Computed values

SevenNet-0 (machine-learned potential) gives a (10-10) slab of MgS (magnesium sulphide) (P6_3mc) (3.5 Å slab) an E_surf of 0.43 J/m2.
EAM (force field) gives the (001) CoNi surface (Fd-3m) (3.5 Å slab) an E_surf of 2.03 J/m2.
DFT (PBEsol) gives the (010) surface of LaAu (Cmcm) (17.0 Å film) an E_surf of 0.82 J/m2.
r2SCAN meta-GGA gives the (11-20) Al2Cu surface (P-3m1) (7.1 Å slab) an E_surf of 1.20 J/m2.
DFT-LDA gives the (10-10) Al5InN6 surface (P31m) (14.4 Å slab) (remark: doubtful: it includes the strain energy of another functional's geometry) an E_surf of 2.33 J/m2.
PET-MAD-S 1.6 (machine-learned potential) gives the (010) Ga5P2As2Sb surface (Cm) (4.0 Å slab) an E_surf of 0.56 J/m2.
PW91 gives the (010) WMo surface (Cmmm) (18.0 Å slab) (remark: doubtful: it includes the strain energy of another functional's geometry) an E_surf of 2.97 J/m2.
DFT-LDA gives the (110) NaYAgIn surface (P4mm) (5.1 Å slab) (remark: doubtful: it includes the strain energy of another functional's geometry) an E_surf of 0.80 J/m2.
revPBE gives the (110) c-boron arsenide surface (5.1 Å slab) (remark: doubtful: it includes the strain energy of another functional's geometry) an E_surf of 1.34 J/m2.
DFT (PBE) gives the (11-20) surface of GeSiCSn (P3m1) (5.6 Å film) (remark: doubtful: it includes the strain energy of another functional's geometry) an E_surf of 0.92 J/m2.
DFT (PBEsol) gives the (001) surface of Pd2Ni3 (Immm) (13.5 Å film) (remark: doubtful: it includes the strain energy of another functional's geometry) an E_surf of 2.10 J/m2.
DFT (PBE) gives the (100) double perovskite strontium magnesium tungstate surface (I4/m) (5.6 Å slab) an E_surf of 0.98 J/m2.
Experiment gives Ag (Fm-3m) a mean surface energy of 1.14 J/m² (crystal-vapour). DFT (PBEsol) gives the (0001) 2H-elemental silver surface (7.1 Å slab) an E_surf of 1.03 J/m2.
DFT (PBE) predicts that the (001) face-centered cubic metallic rhodium surface (9.5 Å slab) (remark: doubtful: it includes the strain energy of another functional's geometry) has an E_surf of 2.35 J/m2.
Experiment gives Zr (α (hcp), P63/mmc) a mean surface energy of 1.9 J/m². EAM (force field) predicts that the (10-11) α-zirconium surface (12.1 Å slab) has an E_surf of 1.34 J/m2.
PET-OMat-S (machine-learned potential) gives the (11-20) Li5TlIn surface (R3m) (4.6 Å slab) an E_surf of 0.58 J/m2.